First-principles data

compound & symmetry & case & theory & remark & result \\
\hline
Si(111), with one H on each top Si atom & - & band of the rock of CH3 bonded to N (mixed with the rock of CH3 bonded to C; the lower in wavenumber of 2 such; 6 modes per cell) at the reacting site after the step Si-H* + Hf(NEtMe)4 → Si-Hf(NEtMe)3* + HNEtMe, 1.2 nm² cell & r²SCAN+rVV10 & the product may have lower forms & lowest harmonic frequency in the band 1094 cm-1; maximum harmonic wavenumber among the band's modes 1119 cm-1; harmonic IR band position for out-of-plane polarization 1113 cm-1; harmonic vibrational wavenumber for polarisation in the surface plane 1103 cm-1 \\
clean Mo(110) & - & reaction InMe3 → InMe2* + Me* (InMe3 = trimethylindium) at a full inhibitor layer of (dimethylamino)trimethylsilane (bound by SiMe3(NMe2) → SiC5H14N* + ½ H2; 2.0 per nm²), less one molecule per cell,, simulation cell cross-section 1.54 nm² & optB88-vdW//r²SCAN+rVV10 & not checked against measurements; other bonds change too & energy of the adsorbed products relative to the separated reactants -3.63 eV \\
gaseous TiF4(py)⁻ & - & doublet, in loosely held pieces, anion of: tetrafluoro(pyridine)titanium & ωB97X-D3(BJ) & - & charge on the Ti atom from Hirshfeld population analysis (HPA) 0.49 e; algebraically smallest Hirshfeld charge of an individual fluorine atom -0.35 e; most positive Hirshfeld charge on a single F atom -0.33 e; net Hirshfeld spin population at the Ti site 0.91; Hirshfeld spin on each F 0.02 \\
H-transfer step from adsorbed CH$_{3}$C(O)CCHC(CCH)CH(CH)CH$_{2}$ to the Ru(10$\bar{1}$5) surface, CH$_{3}$C(O)CCHC(CCH)CH(CH)CH$_{2}$* → CH$_{3}$C(O)CCHC(CCH)CH(C)CH$_{2}$* + H* & - & - & rev-vdW-DF2 & not checked against measurements & reaction energy with each species adsorbed separately -0.22 eV \\
amorphous In-Ga-O with In:Ga = 1:1 & - & In atom (bonded to 5 O; 3.15 Å from the defect) at interstitial H (charge -1; as a hydroxyl; nearest metals Ga at 2.6 Å, In at 2.6 Å, In at 2.6 Å, In at 2.7 Å and In at 3.2 Å) & r2SCAN meta-GGA & such values missed their lab check, which had only other elements; a learned potential made the glass; it may ionize in a larger cell; metals trap two of the electrons, and in HSE06 such forms are almost never as stable as charge +1 & quadrupole coupling constant C_Q of ¹¹⁵In 320 MHz; quadrupolar asymmetry parameter η$_{Q}$ 0.38 \\
hydroxyl-covered β-Ga$_{2}$O$_{3}$(010) (5.8 bridging and 5.8 terminal OH/nm²) after OH-to-Br ligand exchange at 11.6 sites/nm² & - & 1.37 nm^2 surface supercell & r²SCAN+rVV10 & a rebuilt layer, which a real surface needn't reach & broken backbonds per supercell 8 \\
Al$_{2}$O$_{3}$(0001) (α phase, clean surface) & - & ordered monolayer of the carboxylic acid C9H18O2 (R-COOH → RCOO* + H*, R = octyl, H* on a surface anion), packing density 3.41 molecules/nm², 2 per supercell & optB88-vdW on rev-vdW-DF2 geometries & not checked against measurements & grafting energy per molecule from the vapour onto the ungrafted surface (favourable when negative) -3.26 eV \\
the gas-phase dissociative ionization e⁻ + RuHCl3 → RuCl3 + H⁺ + 2 e⁻ & - & - & PBE0-D3(BJ)//ωB97X-D3(BJ) & not checked against measurements; a ground state's spin is unsure & thermodynamic energy threshold E$_{thr}$ at 0 K 15.85 eV \\
gaseous InMe2(CF3) & - & name: dimethyl(trifluoromethyl)indium & ωB97X-D3(BJ) & - & zero-point energy 2.295 eV \\
a-In–Ga–Zn–O with cation ratio In:Ga:Zn = 1:3:6 & - & Ga atom (neighbours O at 1.85, 1.92 and 1.92 Å; H at 1.56 Å; nearest metal Zn at 2.82 Å; 1.56 Å from the defect) at an O vacancy holding one H (charge -1; as H on metal; the missing O was bonded to 1 Ga and 3 Zn; nearest metals Ga at 1.7 Å, Zn at 2.0 Å, Zn at 2.7 Å, Zn at 3.1 Å and Zn at 3.2 Å) & LAK ΔSCF on r²SCAN geometries & not checked against measurements; a learned potential made the glass; it may ionize in a larger cell; metals trap two of the electrons, and in HSE06 such forms are almost never as stable as charge +1; without the cell's charged background, about 0.2 eV higher per unit of positive charge & Ga 2p binding energy relative to the average for gallium in the defect-free film 0.29 eV \\
CaMgPd & Pnma, no. 62 & r²SCAN geometry, b < a < c setting & LAK + Boltzmann transport with a constant mean free path & not checked against measurements & transverse orbital magnetoresistance ratio averaged over three axes for field times mean free path of 100 T nm 3.4 %; transverse orbital magnetoresistance ratio averaged over three axes for field times mean free path of 1000 T nm 62 %; orbital Δρ$_{∥}$/ρ$_{0}$ averaged over three axes at Bℓ = 100 T·nm 1.8 %; orbital Δρ$_{∥}$/ρ$_{0}$ averaged over three axes at Bℓ = 1000 T·nm 26 % \\
strontium-doped Hf$_{0.5}$Zr$_{0.5}$O$_{2}$, monoclinic P21/c polymorph, 6.25% cation-site substitution, 3.12% of O sites vacant as compensation & - & epitaxially strained to the (111) plane of the polar phase at +2% biaxial strain, in its own lowest-energy orientation, single Hf$_{15}$Zr$_{15}$Sr$_{2}$O$_{62}$ SQS & r²SCAN+rVV10 & not checked against measurements & minimum pseudocubic lattice parameter 4.979 Å; intermediate pseudocubic lattice constant 5.154 Å; longest pseudocubic axis 5.335 Å \\
manganese–indium neutral-atom pair in isolation & - & ΔE = E$_{pair}$ − ΣE_atom, lowest electronic state identified & scalar-relativistic MP2 & not checked against measurements; less sure, as one determinant describes the pair poorly & interaction energy ΔE$_{int}$ at 1.4 Å 31.01 eV \\
clean Rh(111) & - & surface Rh atom (bonded to H and 9 Rh; level with the adsorbate-free surface's top heavy atom; one of 4 alike) beside reacted H2 (split into 2 × H (on Rh)), surface coverage 1.01 nm⁻² & r²SCAN ΔSCF on r²SCAN+rVV10 geometries & other products may be lower & Fermi-referenced Rh 3d5/2 XPS binding energy calibrated to a single measured peak 306.77 eV; Rh 3d5/2 binding energy shift relative to the substrate peak -0.45 eV; Rh 3d5/2 initial-state shift vs. the substrate line -0.49 eV; final-state term of ΔE$_{B}$(Rh 3d5/2) relative to the substrate peak 0.04 eV \\
reaction [WO$_{2}$(OH)$_{2}$(H$_{2}$O)$_{2}$] + C$_{2}$H$_{5}$NO$_{2}$ ⇌ [WO$_{2}$(C$_{2}$H$_{4}$NO$_{2}$)(OH)(H$_{2}$O)] + 2 H$_{2}$O in aqueous solution & - & ligand, in any protonation state: glycinate & ωB97M-V/SMD//B3LYP-D4 with 12 explicit outer waters & not checked against measurements, and ωB97M-V/SMD's mean absolute error on binding constants is 1.8 log units & decimal logarithm of the equilibrium constant K at 25 °C 1.8; standard-state reaction Gibbs free energy (25 °C) -10.2 kJ/mol \\
the Σ33 (441)[1-10] symmetric tilt grain boundary in fcc Ir & - & - & LAK + Landauer transport & the same calculation in r2SCAN missed its lab check; may include another fault beside the boundary & area-normalized resistance 0.676 fΩ m²; mean electron reflection probability 57.1 %; ballistic Landauer conductance per unit area 0.8442 ×10¹⁵ S/m² \\
a-In–Ga–Zn–O with cation ratio In:Ga:Zn = 1:3:2 & - & Zn atom (bonded to 4 O at 1.92 to 2.04 Å), quenched structure 7, no defects & HSE06 on r²SCAN geometries & such values missed their lab check; a learned potential made the glass & ⁶⁷Zn NQCC (C_Q) 18.9 MHz \\
C substituting for O in a stack of amorphous Al$_{2}$O$_{3}$ sandwiched between TaN(001) electrodes, with 4.8 nm⁻² of excess O & - & 2.1 angstrom from the electrode's outer atomic plane at interface no. 1, bonding partners 2 Al and 1 Ta, 8.0×10¹³ per square centimetre & GGA-PBEsol & one site in one model; its own relaxation would lower it; not checked against measurements & ΔE$_{f}$ at the electrode Fermi energy (reference states: graphite, O$_{2}$ molecule) 6.89 eV \\
D019 MoRh3 & P63/mmc & - & GGA-PBEsol & not checked against measurements & dimensionless electron–phonon coupling λ$_{el}$-ph 0.414; transport electron-phonon coupling constant λ$_{tr}$ along a 0.391; transport EPC constant λ$_{tr}$ (c axis) 0.406; logarithmic average phonon frequency ω$_{log}$ 22.1 meV \\
silicon dangling bond back-bonded to one silicon and two germanium atoms near the interface of HfO$_{2}$/SiO$_{2}$ on Si$_{0.75}$Ge$_{0.25}$(001) biaxially strained to match silicon & - & 0.6 Å into the Si0.75Ge0.25 from interface 4, the lower (001) face of Si0.75Ge0.25 against SiO2, total charge 0, reaction: Si-H + HF → Si-F + H2 & r²SCAN + transition-state theory with a kT/h prefactor & one path at one site in one model; the products have a lower arrangement; not checked against measurements & log10 of the backward rate constant in s⁻¹, including ZPE correction, at 125 °C -10.9; log10 of the backward rate constant in s⁻¹, including ZPE correction, at 400 °C -0.9 \\
InP(001) 2×2 surface under H coverage & - & reaction SiH4(g) + H* → SiH3* + H2(g) (exchange with a surface group; the molecule's H atom bonds to the surface group's H atom, and the rest of the molecule stays on the surface) at a surface P atom, each dimer carrying one hydrogen atom, supercell area 1.39 nm² & ωB97M-V//r²SCAN+rVV10 & not checked against measurements & adsorption energy of the reactant before it reacts (negative values mean binding) -0.37 eV; ΔE$_{rxn}$ from the separated reactants to the separated products 0.47 eV; energy of reaction from isolated reactants to adsorbed products, before any product desorbs 0.43 eV; energy cost of desorbing the gaseous product from the surface 0.04 eV \\
Si$_{30}$C$_{10}$O$_{55}$H$_{30}$ model of organosilicate glass (SiCOH) with a methyl-to-silicon ratio of 1:3 & - & reaction Si-CH3 + H2 → Si-H + CH4 of one molecule with one Si-CH3 bond, representative scissile bond of 1.83 Å, attacked Si center bearing 3 O and 1 C, departing C bearing 3 H and 1 Si, angled 110°, 111° and 112° from that bond & PBE0-D3(BJ) on r²SCAN+rVV10 geometries & the same calculation in r2SCAN+rVV10 missed its lab check on reaction energies; the glass is a bond-switching model & overall reaction energy from the separated molecule and glass to the reacted glass and gaseous by-product (negative if exothermic) -0.04 eV \\
polar Pca2₁ HfO$_{2}$ with cation-site fractions of 12.5% Gd and 12.5% Ta & - & fully relaxed, single Hf$_{24}$Gd$_{4}$Ta$_{4}$O$_{64}$ SQS & r²SCAN+rVV10 & - & density 10.247 g/cm^3; ω$_{eff}$ of the polar phonons 294 cm-1 \\
H-transfer step from adsorbed CHCHCCHO to the Cu(111) surface, CHCHCCHO* → CHCHCCO* + H* & - & - & harmonic transition-state theory on rev-vdW-DF2 & this method missed its lab check on barriers & log₁₀ of the forward rate constant k$_{f}$ (s⁻¹) at 200 °C 4.7; log₁₀ of the forward rate constant k$_{f}$ (s⁻¹) at 300 °C 6.3; log₁₀ of the forward rate constant k$_{f}$ (s⁻¹) at 400 °C 7.4; log10 of the reverse rate constant in s⁻¹ at 300 °C, per site at unit coverages 7.7 \\